Calculated properties

Crystal, Space group, System, Theory, Remark, Theoretical band gap [eV], expt.
FePtNi4, C2/m, +3.6% shear strain between [001] and [010], PBEsol+DMFT, -, 0.00, -
CoPd, P4/nmm, -, HSE06, -, 0.00, "Pd0.5Co0.5 (alloy): band gap = 0 eV (metallic, no gap)"
Ge3S2Te4, P3m1, at 1 GPa, N12-SX, -, 0.00, -
triclinic Si₆H₁₆O₄P₂, P1̄, -, DD-RSH-CAM, -, 5.96, -
triclinic C₂₂H₁₂N₂O₂S, P1̄, -, PBEsol+D3(BJ), -, 0.95, -
tetragonal MgAg₂SiTe₄, I4̄2m, under uniaxial strain of -1% in the [110] direction, M08-SO, -, 2.99, -
triclinic C₁₄H₁₂O₈S₄, P1̄, at 4.5 GPa, LDA, -, 0.62, -
cubic NaBaZnBi, F4̄3m, -, HSE06, -, 0.91, -
orthorhombic SrPb₂Te₃, Immm, fixed SrSn₂Te₃ cell, HSE06, -, 1.64, -
orthorhombic SrFeRhAs₂, F222, ordered F222 structure, PBEsol+DMFT, -, 0.00, -
ZrVNbSb, I4/mmm, -, PBEsol, -, 0.00, -
V4InAlC2, P-6m2, at 9 GPa, SCAN, -, 0.00, -
monoclinic Rh₃ReAs₄, Pm, -, HSE06, -, 0.00, -
monoclinic TiZrW₂C₄, P2/m, -, optB88-vdW, -, 0.00, -
rhombohedral SrLa₂SnO₆, R3̄, fixed CaLa₂SnO₆ cell, GW (G0W0@HSE06), -, 6.35, -
hexagonal CsPbSb, P6₃mc, -, r2SCAN0, "doubtful: the step to a band edge, which was taken from another method's bands, may not hold here", 1.09, -